DFT results

crystal, case, theory, remark, quadrupole coupling C_Q of ¹⁷O [MHz]
low-density non-crystalline InGaZnO4 (mass density 4.75 g/cm³), "O atom (bonded to 1 In, 1 Ga and 1 Zn; 2.68 Å from the defect) at an O vacancy (charge +2; the missing O was bonded to 1 In and 2 Ga; nearest metals In at 2.0 Å, Ga at 2.7 Å, Ga at 3.0 Å, Ga at 3.2 Å and Ga at 3.7 Å)", LAK on r²SCAN geometries, such values missed their lab check; a learned potential made the glass; includes a lasting rearrangement of the glass, 3.42